Calculated properties

Within r2SCAN, an O atom in an interstitial site of the asymmetric 77° (9 -5 -4 -3)/(-3 8 -5 -7) GB in hcp Ru (site ranked 2 of 116 from the most stable by a learned potential, 1.09 solute atoms per nm²) is found to have a min. O-Ru interatomic distance, d_min of 2.01 angstrom, a QTAIM (Bader) atomic charge of the O solute of -0.98 e and a Voronoi volume of the O solute of 12.5 Å³.